Calculated properties

tetragonal MgZnTe2 (space group No. 115) was studied in PBEsol, where its theoretical band gap Eg equals 1.63 eV. Within HSE06, CdZn3S2Se2 (space group Amm2) is found to have a theoretical band gap Eg of 2.23 eV.